Computed values

LaZnAl (P6₃mc, hexagonal) by DFT-r2SCAN → calculated energy band gap 0.00 eV
zircon-type HfSiO₄ by r2SCANh → calculated energy band gap 6.98 eV [lab value: HfSiO4 (amorphous): band gap = 6.0 eV]
AgAl3As2Se2 (P-4m2) by G0W0 with spin-orbit coupling → calculated energy band gap 2.38 eV
BaMnTe₂ (Pnma, orthorhombic) by DFT-HSE06 → calculated energy band gap 2.17 eV
Tb₂O₂Te (I4/mmm, tetragonal) by DFT-r2SCAN (remark: 4f levels left out) → calculated energy band gap 1.55 eV
ordered BeGe₀.₅Si₀.₅P₂ (I-4, tetragonal) by DFT-HSE06 → calculated energy band gap 1.57 eV
rock-salt CeAs by DFT-r2SCAN → calculated energy band gap 0.00 eV
M'-DyTaO₄ by r2SCAN0 (remark: 4f levels left out) → calculated energy band gap 6.87 eV
ordered Mg₀.₂Zn₀.₈S (I-4, tetragonal) by DFT-HSE06 → calculated energy band gap 3.64 eV
Y₃AlO₆ (Cmc2₁, orthorhombic) by r2SCANh → calculated energy band gap 5.96 eV
ordered MgGe₀.₅Si₀.₅As₂ (I-4, tetragonal) by DD-r2SCANH with spin-orbit coupling → calculated energy band gap 1.89 eV
Dy4P3 (R-3m) by DFT-r2SCAN (remark: 4f levels left out) → calculated energy band gap 0.00 eV
Ba₂ScAs₂ (Ibam, orthorhombic) by DFT-r2SCAN → calculated energy band gap 0.00 eV
tetragonal Ba₂MgSi₂O₇ by DFT-r2SCAN → calculated energy band gap 5.20 eV [lab value: Ba2MgSi2O7 (phase not stated): band gap = 7.44 eV (approximate, host of Eu-doped phosphor, photoluminescence excitation)]
GaN by an optimally tuned hybrid with spin-orbit coupling → calculated energy band gap 3.54 eV [lab value: band gap = 3.44 eV (hexagonal, 298 K)]
ordered Ga₀.₇₅Al₀.₂₅Sb (P-43m, cubic) by DFT-HSE06 → calculated energy band gap 1.03 eV
Cs₂Ga₆Ge₃Te₁₄ (P-3m1, trigonal) by DFT-HSE06 → calculated energy band gap 0.99 eV
LaBiO₂I₂ (Pmma, orthorhombic) by DD-r2SCANH with spin-orbit coupling → calculated energy band gap 3.51 eV
Ga2SnTe (I-42d) by HSEsol → calculated energy band gap 0.71 eV
Zr₈C₅ (R-3m, rhombohedral) by DFT-r2SCAN → calculated energy band gap 0.00 eV
EuBr₂ (Pnnm, orthorhombic) by DFT-HSE06 → calculated energy band gap 3.41 eV
Er₂CTe (R-3m, rhombohedral) by DFT-HSE06 (remark: 4f levels left out) → calculated energy band gap 0.00 eV
NbCrSi (P-62m) by DFT-PBEsol → calculated energy band gap 0.00 eV
Ca₂ZnAsN (Fmmm, orthorhombic) by DFT-HSE06 → calculated energy band gap 0.00 eV
SiTe (Pnma, orthorhombic) by DFT-HSE06 → calculated energy band gap 0.33 eV [lab value: SiTe (amorphous): optical gap = 1.24 eV (mobility edge to mobility edge transition, pump-probe reflectivity)]
GaP by B3LYP → calculated energy band gap 2.58 eV [lab value: band gap = 2.26 eV (approximate)]
Fe₃CoB₄ (Pm, monoclinic) by DFT-r2SCAN → calculated energy band gap 0.00 eV
CuAlSeS (I212121) by B3LYP → calculated energy band gap 2.87 eV
SnGeO₃ (R-3, rhombohedral) by HSE06+D3 → calculated energy band gap 2.60 eV
HfNb₂Mo (Immm, orthorhombic) by r2SCAN+rVV10 → calculated energy band gap 0.00 eV
ordered Sc₀.₂₅Al₀.₇₅N (Cm, monoclinic) by DFT-HSE06 → calculated energy band gap 5.04 eV
Ba₂GaGeN (P2₁/m, monoclinic) by DFT-HSE06 → calculated energy band gap 0.38 eV